Computed values

When the Sn–N complex (Sn(C)–N(C)) in C (Fd-3m) (charge 0, spin 1/2, about Cs symmetry, nucleus: C with 4 C at 1.53 to 1.54 Å, 3.72 Å from the atom with the most spin, mean of 2 alike) is calculated with r2SCAN on HSE06 geometries (remark: in a test radical the isotropic part was over 25% off the all-electron value), the isotropic ¹³C hyperfine coupling a is 14.9 MHz and the axial ¹³C hyperfine coupling b (A∥ = a + 2b) is 1.33 MHz.
We ran r2SCAN on HSE06 geometries on Ni on Si's site in 3C-SiC (F-43m) (3C polytype, charge -1, spin 3/2, about Td symmetry, nucleus: C with 4 Si at 1.88 to 1.90 Å, 4.76 Å from the atom with the most spin, mean of 12 alike) (remark: in a test radical the isotropic part was over 25% off the all-electron value) and found that its isotropic ¹³C hyperfine coupling a is 4.50 MHz and its axial ¹³C hyperfine coupling b (A∥ = a + 2b) is 0.83 MHz.